First-principles data

We ran LAK on r²SCAN geometries on the O atom (of those within 4 Å) whose 1s level changes most at interstitial H (charge -1) in amorphous In-Ga-Zn oxide (In:Ga:Zn = 2:1:3) (remark: such values missed their lab check; a learned potential made the glass; some sites aren't minima in HSE06; some sites include a lasting rearrangement of the glass; most sites probably have a lower form) and found that its ¹⁷O C_Q magnitude (mean of 28 sites) is 3.48 MHz, its smallest absolute ¹⁷O quadrupole coupling constant C_Q among 28 sites is 0.91 MHz, its largest absolute ¹⁷O NQCC (C_Q) of 28 oxygen sites is 5.51 MHz, its 1σ dispersion in the magnitude of C_Q (e²qQ/h) for ¹⁷O over 28 sites is 1.13 MHz, its ¹⁷O C_Q magnitude (mean of the 3 sites with 1 Ga and 3 Zn neighbors) is 2.84 MHz and its ¹⁷O C_Q magnitude (mean of the 3 sites with 2 In and 1 Ga neighbors) is 4.47 MHz.

We ran HSE06 on r²SCAN geometries on the O atom (of those within 4 Å) whose 1s level changes most at an O vacancy holding one H (charge +1) in In-Ga-O in the amorphous phase (In:Ga at. ratio 2:1) (remark: such values missed their lab check; a learned potential made the glass; some sites aren't minima in HSE06; some sites include a lasting rearrangement of the glass) and found that its ¹⁷O C_Q magnitude (mean of the 8 sites with 3 In and 1 Ga neighbors) is 2.73 MHz and its ⟨abs(C_Q)⟩ of ¹⁷O over 3 sites bonded to 4 In is 2.69 MHz.

When the O atom (of those within 4 Å) whose 1s level changes most at an O vacancy holding two H (charge 0) in amorphous InGaZnO4 (cooled at 3 K/ps) is calculated with LAK on r²SCAN geometries (remark: such values missed their lab check; a learned potential made the glass; some sites include a lasting rearrangement of the glass), the ¹⁷O C_Q magnitude (mean of 8 sites) is 4.20 MHz, the smallest absolute ¹⁷O quadrupole coupling constant C_Q among 8 sites is 2.03 MHz, the largest absolute ¹⁷O NQCC (C_Q) of 8 oxygen sites is 5.73 MHz and the 1σ dispersion in the magnitude of C_Q (e²qQ/h) for ¹⁷O over 8 sites is 1.44 MHz.